At the r2SCAN on PBEsol geometries level, randomly placed Sn atoms on Rh sites in Rh (space group Fm-3m) (2.9 per 100 lattice sites) shows a rough proportion of the projected density of states (PDOS) at the Fermi energy due to rhodium of 100 % and a rough proportion of the projected density of states (PDOS) at the Fermi energy due to tin of 0.0 %.

At the r2SCAN on PBEsol geometries level, randomly placed Pd atoms on Ti sites in TiSi2 (space group Fddd) (2.9 per 100 lattice sites, or 9% of the Ti sites) shows a rough proportion of the projected density of states (PDOS) at the Fermi energy due to titanium of 75 %, a rough proportion of the projected density of states (PDOS) at the Fermi energy due to silicon of 19 % and a rough proportion of the projected density of states (PDOS) at the Fermi energy due to palladium of 5 %.

At the r2SCAN on PBEsol geometries level, randomly distributed Ir_Cu substitutional defects in Cu (space group Fm-3m) (defect-to-lattice-site ratio 12.0:100) shows a rough proportion of the projected density of states (PDOS) at the Fermi energy due to copper of 60 % and a rough proportion of the projected density of states (PDOS) at the Fermi energy due to iridium of 40 %.

At the r2SCAN on PBEsol geometries level, randomly distributed Cl_Si substitutional defects in NiSi (space group Pnma) (12.0 defects per 100 lattice sites, i.e. 24% of the Si sublattice) (remark: a cell changed shape, which a film might not allow) shows a rough proportion of the projected density of states (PDOS) at the Fermi energy due to nickel of 81 %, a rough proportion of the projected density of states (PDOS) at the Fermi energy due to silicon of 12 % and a rough proportion of the projected density of states (PDOS) at the Fermi energy due to chlorine of 7 %.